Computed values

crystal; method; remark; result
Ru(0001) in contact with LaPO4(001); r²SCAN+rVV10 with HSE06 band edges; -; electron barrier 3.22 eV
Co(0001)/ML WSSe (Se side down); r²SCAN+rVV10 with HSE06 band edges; this method failed a lab check: a barrier's change between two contacts, against spectra; "electron barrier 0.881 eV; hole barrier 1.049 eV"
cubic Ba3SnO(110)/orthorhombic Sc2Se3(001) Schottky contact; r²SCAN+rVV10 with HSE06 band edges; this method failed a lab check: a barrier's change between two metals on one substrate; "electron barrier 0.16 eV; hole barrier 1.09 eV"
P63/mmc Ho(10-10) on R-3 ZnSnF6(01-12); r²SCAN+rVV10 with HSE06 band edges; "this method failed a lab check: a barrier's change between two metals on one substrate; 4f levels left out"; "electron barrier 0.76 eV; hole barrier 5.57 eV"
LaRh3 on AlN(0001); r²SCAN with HSE06 band edges; this method failed its lab check; "electron barrier 2.55 eV; hole barrier 3.06 eV"
ZnO(0001)/Li interface; r²SCAN with HSE06 band edges; this method failed its lab check; "electron barrier -1.33 eV; hole barrier 3.83 eV"
orthorhombic NiB(110)/orthorhombic Sb2Se3(100) Schottky contact; r²SCAN+rVV10 with HSE06 band edges; this method failed a lab check: a barrier's change between two metals on one substrate; "electron barrier 0.32 eV; hole barrier 1.02 eV"
Pt(001) on CaCO3(10−14) (calcite structure); r²SCAN+rVV10 with HSE06 band edges; -; electron barrier 4.59 eV
Si(110)/AuSb2 interface; r²SCAN with HSE06 band edges; this method failed its lab check; "electron barrier 0.70 eV; hole barrier 0.42 eV"
Rh2Si on Si(110), with segregated Sr; r²SCAN with HSE06 band edges; this method failed its lab check; "electron barrier 0.64 eV; hole barrier 0.48 eV"
tetragonal MoSi2(001)/tetragonal BaWO4(001) Schottky contact; r²SCAN+rVV10 with HSE06 band edges; this method failed a lab check: a barrier's change between two metals on one substrate; "electron barrier 1.53 eV; hole barrier 4.68 eV"
Cmcm TaB(010) on R-3c Cr2O3(01-12); r²SCAN+rVV10 with HSE06 band edges; this method failed a lab check: a barrier's change between two metals on one substrate; "electron barrier 1.46 eV; hole barrier 3.08 eV"